Q: What does LAK give for the Zr_Ti defect in TiN (titanium mononitride) (dopant: Zr, 25%)?
A: The DOS near EF (about ±0.4 eV) is 0.409 states/eV per atom.

Q: What does DFT-r2SCAN give for tetragonal Cu₃YBa₂O₈ in P4/mmm?
A: The DOS near EF (about ±0.4 eV) is 0.420 states/eV per atom.